First-principles data

N12-SX run on CaZnSi (No. 194) finished: calculated band gap Eg = 0.0 eV
r2SCAN-L run on InO (Immm) finished: calculated band gap Eg = 0.8 eV
HSE06 run on WPdSi (No. 62) finished: calculated band gap Eg = 0.0 eV
vdW-DF3-opt1 run on MgMo5Te8 (No. 216) (remark: doubtful: the gap is so narrow that the bands may be crossed or inverted) finished: calculated band gap Eg = 0.1 eV
PBEsol run on Fe13Ga3 (No. 38), pressure: 2.5 GPa finished: calculated band gap Eg = 0.0 eV
RS-DDH run on ZnBr3 (No. 5) finished: calculated band gap Eg = 4.3 eV
PBEsol+D3(BJ) run on PbH3BCl5NSi (No. 11) finished: calculated band gap Eg = 4.4 eV
r2SCAN run on BaLi4Y4 (I4/mmm) finished: calculated band gap Eg = 0.0 eV